First-principles data

Crystal, Case, Functional, Remark, Result
the reaction Ta(NH3)I2* → Ta(NH3)I* + I* on N-terminated ε-TaN(10-11), -, rev-vdW-DF2, this method puts whole depositions too far uphill, reaction energy (each species adsorbed separately) -0.13 eV
180° domain wall on (110) in polar orthorhombic (Pca21) Hf₀.₅Zr₀.₅O₂, "a twin that exchanges a and b, by the operation (b,-a,-c), cations ordered in planes that alternate along c", PBEsol, not checked against measurements; the cell's two walls differ, wall energy 498.5 mJ/m²; barrier for the whole wall to move one step (with oxygen staying in its cation tetrahedron) 91.0 mJ/m²
α-quartz SiO2(0001) with 9.7 geminal silanols per nm², "ordered monolayer of the silanetriol C6H8O3Si (O-H* + R-Si(OH)3 → O-Si(OH)2R* + H2O, R = phenyl), 4.87 molecules per nm², 2 per cell", r2SCAN+rVV10 on rev-vdW-DF2 geometries, this kind of calculation missed its lab check; such changes were mostly too negative; the silanes aren't cross-linked; includes a rearrangement of the surface, "change in work function on coating (the step in the vacuum level, with no band bending) -1.86 eV"
a free-standing (111) film of 5 cation layers cut from cubic (Fm-3m) HfO2, with 2 H2O taken up on each face per 44 Å² cell, r2SCAN+rVV10, "not checked against measurements; the film left that phase as it relaxed, and what it became depends on the search; sensitive to the arrangement of H", magnitude of the difference between its faces' vacuum levels 0.00 eV
the reaction AlH(CH3)* → AlH* + CH3* on Al-terminated Al3Ta(110), -, harmonic transition-state theory on r2SCAN+rVV10//rev-vdW-DF2, the same calculation in rev-vdW-DF2 missed its lab check on barriers, "log10 of the forward rate constant in s⁻¹ (200 °C) 2.9; log10 of the forward rate constant in s⁻¹ (300 °C) 4.5; log10 of the forward rate constant in s⁻¹ (400 °C) 5.7; log10 of the backward rate constant in s⁻¹ (300 °C, per site at unit coverages) 12.2"
cubic GaSb, zinc at the gallium position (Zn_Ga), HSE06, -, "distance from the Zn atom to its nearest neighbour, Sb (charge -1) 2.61 Å; displacement of the Zn atom from the lattice site (charge -1) 0.03 Å"
boron at the coincidence-lattice interface of molybdenum (110) with the (0001) face of β-phase Si₃N₄, "lowest-energy site, one solute atom per 1.05 nm², 15:2 surface unit cell match, twist angle 19.5°, Si₃N₄ strain 3.6% and 1.5%", r2SCAN, "an idealized interface, with no sites tried inside the Si3N4", shortest B-N distance from the solute 1.42 Å; Bader charge of the B solute 0.29 e; Voronoi volume of the B solute 10.4 Å³
V_O + F near the interface of a-Al₂O₃ on a-InGaZnO₄, distance from interface 2 into the amorphous InGaZnO₄: 6.6 Å, HISS, one site in one model; a lower structure may be missing; not checked against measurements, "passivation reaction energy (negative if exothermic) exchanging atoms with F2 molecules (Fermi level at mid-gap of amorphous InGaZnO4) -3.11 eV; passivation reaction energy (negative if exothermic) from HF, releasing 1/2 H2 (Fermi level at mid-gap of amorphous InGaZnO4) -0.07 eV"
CCCC* on Ru(101̄5), -, rev-vdW-DF2, -, shortest bond from adsorbate C to surface Ru 2.06 Å; longest C-C bond length within the adsorbate 1.47 Å
a-Ta₂O₅ (4.7 OH/nm²), "H2 adsorbed on a full inhibitor layer of acetylacetone (enol) (bound by Hacac + OH* → C5H7O2* + H2O; 3.1 per nm²), 1.27 nm² supercell, gas pressure 10 Pa", transition-state theory on optB88-vdW//r2SCAN+rVV10, r2SCAN+rVV10 missed its lab check on layers' densities and losses; one patch of a glass that a learned potential made; the slab has a lower form, "log10 of the equilibrium fractional coverage by the intact molecule, ignoring reactions (250 °C) -6.9"
wurtzite-structure ZnO (101̄0) facet taken from the bare state to a surface loading of 11.9 H atoms per nm², "removal of one surface atom as H2O(g), 1.34 nm² surface cell", RPBE//r2SCAN+rVV10, not checked against measurements; an upper bound, "removal energy (at the easiest site found, with any ligands taken from the surface) 0.75 eV"
polar orthorhombic Hf₀.₅Zr₀.₅O₂ (space group 29) with cation-site La at 18.8% and compensating O vacancies on 4.69% of the O sublattice, "zero stress, one Hf₁₃Zr₁₃La₆O₆₁ special quasirandom structure (SQS)", HSE06, not checked against measurements; the polar phase is strongly distorted, theoretical band gap (counting any defect levels) 5.39 eV
amorphous In-Ga-Zn-O (In:Ga:Zn = 2:1:2), "Zn atom (bonded to 4 O; 3.93 Å from the defect) at interstitial H (charge +1; as a hydroxyl; nearest metals In at 2.5 Å, Zn at 2.7 Å, In at 2.8 Å, Ga at 2.9 Å and In at 3.1 Å)", HSE06 on r2SCAN geometries, such values missed their lab check; a learned potential made the glass, quadrupole coupling C_Q of ⁶⁷Zn 28.7 MHz
Mo(cyclo[C(CH₂CH₂)CHCHCHCH])/Mo(110), -, optB88-vdW//rev-vdW-DF2, the same calculation in rev-vdW-DF2 missed its lab check, "formation energy (against Mo(s), CH4(g) and H2(g)) 6.10 eV"
O vacancy near the monoclinic-ZrO₂(001)/amorphous-SiO₂ interface, "site 5.9 Å inside monoclinic ZrO₂, counted from interface 1, coordinated to 3 Zr", r2SCAN, one site in one model; the same calculation in HSE06 missed its lab check, transition level above valence band of monoclinic ZrO2 (+2/+1) 2.82 eV; transition level above valence band of monoclinic ZrO2 (+1/0) 3.35 eV
aqueous cleavage of the Si-O bond of Si(OH)2-O in the ring Si(OH)2O(SiH2O)2 (a cluster model of strained SiO2) by acid hydrolysis with H3O⁺, "explicit solvation by 3 further H2O, 1 mol dm⁻³ etchant, by an associative mechanism", r2SCAN-D4/SMD//B3LYP-D4, "this method missed its lab check; probably too high, as the hydronium must stay beside the bond", "Gibbs energy of the reactant complex relative to the separated reactants (25 °C) 28.0 kJ/mol; Gibbs energy of the first intermediate relative to the separated reactants (adduct, 25 °C) 68.6 kJ/mol; Gibbs energy of the second intermediate relative to the separated reactants (adduct, 25 °C) 89.0 kJ/mol; Gibbs energy of the product complex relative to the separated reactants (25 °C) 29.2 kJ/mol"